First-principles data

rev-vdW-DF2 run on W2SSe3 (space group C2/m), sheet, 1 layer (remark: doubtful) finished: electron affinity = 3.96 eV
HSE06@PBE run on β-NaFeO2-type ZnGeN2, (100) surface plane, 8.2 Å thin film finished: electron affinity = 4.08 eV
DFT (PBEsol) run on In2NP (space group Pmn21), (100) surface, 5.7 Å film finished: electron affinity = 4.46 eV
rev-vdW-DF2 run on wurtzite InN (space group #186), (10-10) surface plane, 6.2 Å thin film finished: electron affinity = 4.86 eV; vs experimental value: InN (P63mc): electron affinity = 5.8 eV (approximate value)
DFT (LDA) run on ordered HgSe0.5Te0.5 (space group #156), (11-20) surface plane, 9.1 Å thin film finished: electron affinity = 4.72 eV
DFT (LDA) run on Cd1 S1 Se2 Zn2 (space group #8), (010) surface plane, 8.1 Å thin film finished: electron affinity = 4.42 eV
HSEsol run on Al1 In1 P1 Sb1 (space group #156), (11-20) surface plane, 8.6 Å thin film finished: electron affinity = 3.75 eV
HSE06@PBE run on B3 MgO, (110) surface plane, 6.5 Å thin film finished: electron affinity = 2.51 eV; vs experimental value: MgO (Fm-3m): electron affinity = 1 eV
DFT (LDA) run on Cd3 S2 Se1 (space group #156), (11-20) surface plane, 6.4 Å thin film finished: electron affinity = 4.43 eV
DFT (r2SCAN) run on C1 Ge2 Si1 (space group #156), (11-20) surface plane, 7.0 Å thin film finished: electron affinity = 4.34 eV
DFT (PBE) run on S2 Zr1 (space group #14), (010) surface plane, 6.3 Å thin film finished: electron affinity = 3.50 eV
DFT (PBEsol) run on Al1 In1 O3 (space group #160), (11-20) surface plane, 9.7 Å thin film finished: electron affinity = 4.36 eV
PBE+D3(BJ) run on ordered Cd0.5Zn0.5S (space group #160), (11-20) surface plane, 4.0 Å thin film finished: electron affinity = 3.54 eV
HSEsol run on ScCuS2 (space group P3m1), (11-20) surface, 3.7 Å film finished: electron affinity = 3.33 eV
PBE+D3(BJ) run on trigonal Te (space group P3121), (0001) surface, 6.0 Å film finished: electron affinity = 5.23 eV; vs experimental value: Te (P3121): electron affinity = 4.6 eV
DFT (r2SCAN) run on zinc-blende SnC, (110) surface plane, H-passivated thin film, t = 10.8 Å finished: electron affinity = 2.74 eV
DFT (PBEsol) run on chalcopyrite CdSiAs2 (space group #122), (110) surface plane, 8.5 Å thin film finished: electron affinity = 4.32 eV; vs experimental value: CdSiAs2 (chalcopyrite, I-42d): electron affinity = 3.85 eV
PBE+D3 run on Ge5 P6 Si1 (space group #8), nanosheet, 2 monolayers finished: electron affinity = 4.39 eV
r2SCAN+D3(BJ) run on Sb2 Se2 Te1 (space group #166), nanosheet, 2 monolayers finished: electron affinity = 4.55 eV
LAK run on BaCd2P2 (space group P-3m1), (10-11) surface, 6.9 Å film finished: electron affinity = 2.11 eV
PBE+D3(BJ) run on ordered PtS0.25Se1.75 (space group #6), nanosheet, 2 monolayers (remark: doubtful) finished: electron affinity = 4.49 eV
DFT (PBE) run on LiCoF4 (space group P21/c), (010) surface, 4.8 Å film (remark: not the ground state) finished: electron affinity = 7.36 eV
DFT (LDA) run on As1 F6 Rb1 (space group #148), (11-20) surface plane, 7.6 Å thin film finished: electron affinity = 4.03 eV
PBEsol+D3(BJ) run on As1 Ga1 In1 P1 (space group #160), (11-20) surface plane, 6.2 Å thin film finished: electron affinity = 4.55 eV